First-principles data

Q: What does mTASK give for a Cl-on-F substitution (Cl_F) in cubic VHfF6 (Fm-3m) (16.7% Cl-doped)?
A: The total magnetic moment per cell is 3 Bohr magnetons and the max. atomic spin moment ms is 2.834 Bohr magnetons.

Task: estimate the GGA-PBEsol result for a neutral vacant Pt site (VPt) in tetragonal InPtRh2 (P4/mmm) (32-atom simulation cell, with respect to the elemental phases).
Answer: formation energy 1.93 eV